DFT results

When wurtzite Zn0.67Mg0.33O with Se on 4.17% of the anion sites (stress-free, one quasi-random Zn32Mg16O46Se2 cell) is calculated with r²SCAN+rVV10, the mean Z*⊥(Zn), perpendicular to c is 2.01 e, the average cc component of the Born effective charge tensor of Zn is 2.07 e, the mean Z*⊥(Mg), perpendicular to c is 1.92 e, the average cc component of the Born effective charge tensor of Mg is 2.03 e, the mean Z*⊥(O), perpendicular to c is -2.01 e and the average cc component of the Born effective charge tensor of O is -2.08 e.